HSE06 predicts that the Ag_Sn defect in rutile SnO₂ (P4₂/mnm) (charge 0, spin 1/2, about C2h symmetry, nucleus: O with 2 Sn at 2.02 Å and 1 Ag at 2.17 Å, 2.17 Å from the atom with the most spin, mean of 2 alike) has a principal ¹⁷O hyperfine value (smallest in size) of -35.7 MHz, a principal ¹⁷O hyperfine value (middle in size) of -36.8 MHz, a principal ¹⁷O hyperfine value (largest in size) of -152 MHz and a core-polarization part of the isotropic ¹⁷O hyperfine coupling of 32.3 MHz. PBEsol on HSE06 geometries predicts that Si on Hf's site next to Si on Hf's site in HfZrO4 (Pc) (polar orthorhombic phase, Hf and Zr in alternate (001) planes, charge +1, spin 1/2, about C1 symmetry, nucleus: Zr with 7 O at 2.05 to 2.66 Å, 2.66 Å from the atom with the most spin) (remark: a lower, rearranged state exists) has a quadrupole coupling eQVzz/h of ⁹¹Zr of -55.0 MHz and a net spin on the atom (in its Voronoi cell) of -0.003 electrons. LAK on r2SCAN geometries gives an In atom (neighbours O at 2.04, 2.07, 2.14, 2.18 and 2.38 Å; nearest metal Ga at 2.91 Å; 3.25 Å from the defect) at an O vacancy (charge +2; the missing O was bonded to 1 In and 2 Ga; nearest metals Ga at 2.1 Å, Ga at 2.4 Å, Ga at 2.8 Å, In at 3.2 Å and Ga at 3.4 Å) in indium gallium oxide (amorphous, 1 In per 2 Ga) (remark: such values missed their lab check, which had only other elements; a learned potential made the glass; includes a lasting rearrangement of the glass) a quadrupole coupling C_Q of ¹¹⁵In of 420 MHz and a field-gradient asymmetry η of 0.63. DD-RSH-CAM gives the Cu_Ga defect in cubic Ga₃AlP₄ (P4̄3m) (an ordered alloy) (remark: this charge state isn't settled) a distance from the Cu atom to its nearest neighbour, P (charge 0) of 2.32 Å, a displacement of the Cu atom from the lattice site (charge 0) of 0.14 Å, a distance from the Cu atom to its nearest neighbour, P (charge -1) of 2.36 Å, a displacement of the Cu atom from the lattice site (charge -1) of 0.01 Å, a distance from the Cu atom to its nearest neighbour, P (charge -2) of 2.30 Å and a displacement of the Cu atom from the lattice site (charge -2) of 0.00 Å. r²SCAN predicts that P21/c ZrO₂ with 12.5% of the cations replaced by Sc, charge-balanced by O vacancies at 3.12% site concentration (clamped to the polar phase's (001) plane at 0% biaxial strain, in its own lowest orientation, one quasi-random Zr28Sc4O62 cell) (remark: not checked against measurements) has a shortest edge of the pseudocubic cell of 5.074 Å, a middle edge of the pseudocubic cell of 5.251 Å and a longest edge of the pseudocubic cell of 5.321 Å. r2SCAN+rVV10 predicts that the reaction S-S + HCl → S-Cl + H-S of one molecule with one S-S bond in GeS₂ in the amorphous state (at one 2.06 Å bond picked for a low transition state, with the attacked S bonded to 1 S and 1 Ge, and the leaving S to 2 S at an angle of 107° to the bond) (remark: a learned potential made the glass; the highest of 3 saddles; a higher saddle may lie on the way) has a zero-point correction to the transition-state energy (relative to the free gas and the empty glass) of 0.03 eV. r2SCAN ΔSCF on r2SCAN+rVV10 geometries predicts that a Cl atom (bonded to Ta; 2.4 Å above the adsorbate-free surface's top heavy atom; one of 2 alike) of intact adsorbed TaCl5 on pristine (101) facet of anatase TiO₂ (coverage 0.86 per nm²) (remark: its lab check passed, but had no case like this) has a core-level Cl 2p3/2 binding energy (from the vacuum level of the adsorbate-free surface, calibrated to one measured line) of 204.21 eV. optB88-vdW//rev-vdW-DF2 gives the reaction HCOOH* → CHOH* + O* on Mo(110) precovered with 2.3 (EtCp) per nm² (1.75 nm² cell) (remark: the same calculation in rev-vdW-DF2 missed its lab check on clean surfaces' barriers; any barrier to entering the layer is left out) an energy of the transition state relative to the gas-phase reactant of -0.95 eV. LAK ΔSCF on r2SCAN geometries gives an In atom (neighbours O at 1.99, 2.02, 2.15 and 2.18 Å; nearest metal Zn at 3.09 Å; 1.69 Å from the defect) at an O vacancy (charge +2; the missing O was bonded to 2 In and 1 Zn; nearest metals In at 1.7 Å, In at 2.4 Å, Zn at 2.8 Å, Ga at 3.1 Å and Zn at 3.5 Å) in amorphous 2:1:2 indium-gallium-zinc oxide (remark: not checked against measurements; a learned potential made the glass; without the cell's charged background, about 0.2 eV higher per unit of positive charge) a core-level In 3d binding-energy shift (relative to its element's mean in the defect-free film) of 0.43 eV. PBEsol gives ZrO₂ (polar orthorhombic, No. 29) doped with Ba and W on 6.25% and 6.25% of the cation sites respectively (stress-free, one quasi-random Zr28Ba2W2O64 cell, uniform polarization reversal with the polar and spacer layers swapping roles) (remark: not checked against measurements) a switching barrier of 13.8 meV per formula unit, an energy of the reversed state relative to the start, with the dopants left in place of -9.0 meV per formula unit and a spontaneous polarization (half the charge switched along c) of 49.2 μC/cm². HSE06 on r2SCAN geometries gives a Ga atom (bonded to 4 O; 3.70 Å from the defect) at an O vacancy holding one H (charge +1; as H on metal; the missing O was bonded to 2 Ga and 1 Zn; nearest metals Ga at 2.1 Å, Zn at 2.4 Å, Ga at 2.5 Å, Ga at 2.6 Å and Zn at 3.2 Å) in gallium zinc oxide (amorphous, 2 Ga per 1 Zn) (remark: such values missed their lab check; a learned potential made the glass; the sign means little, as η is near 1) a quadrupole coupling C_Q of ⁷¹Ga of 11.8 MHz. transition-state theory with Eckart tunneling on ωB97M-V//ωB97X-D3(BJ) gives the addition channel of the gas-phase WO₂Cl₂ + HF reaction leading to WO(OH)Cl₂F (remark: not checked against measurements; part of the path wasn't followed, so the barrier may be higher; may be far slower at low pressure) a log10 of the rate constant in cm³ molecule⁻¹ s⁻¹ (100 °C, high-pressure limit) of -17.1, a log10 of the rate constant in cm³ molecule⁻¹ s⁻¹ (200 °C, high-pressure limit) of -16.3, a log10 of the rate constant in cm³ molecule⁻¹ s⁻¹ (300 °C, high-pressure limit) of -15.8 and a log10 of the rate constant in cm³ molecule⁻¹ s⁻¹ (400 °C, high-pressure limit) of -15.4.